{"compound": "Fe2C2N3H3F5", "space_group": "C2/c", "method": "HSE06", "theoretical min. direct gap [eV]": 0.51}
{"compound": "SrAgScS3", "space_group": "P21/m", "method": "HSE06", "theoretical min. direct gap [eV]": 1.73, "theoretical band gap with SOC [eV]": 1.62}
{"compound": "Cs2DyCl5", "space_group": "Pnma", "method": "HSE06", "remark": "4f levels left out", "theoretical min. direct gap [eV]": 6.15}
{"compound": "La2MgVO6", "space_group": "P21/c", "method": "HSE06", "theoretical min. direct gap [eV]": 2.79}
{"compound": "C6H18N4O4", "space_group": "P21/c", "method": "HSE06", "theoretical min. direct gap [eV]": 7.11, "theoretical band gap with SOC [eV]": 7.02}
{"compound": "Ni2PtF8", "space_group": "C2/m", "method": "HSE06", "theoretical min. direct gap [eV]": 4.18, "theoretical band gap with SOC [eV]": 4.05}
{"compound": "C18H13Br3N2O", "space_group": "P-1", "method": "HSE06", "theoretical min. direct gap [eV]": 3.35, "theoretical band gap with SOC [eV]": 3.29}
{"compound": "KNaSe3", "space_group": "Cmc21", "method": "r2SCAN+rVV10", "theoretical min. direct gap [eV]": 1.25}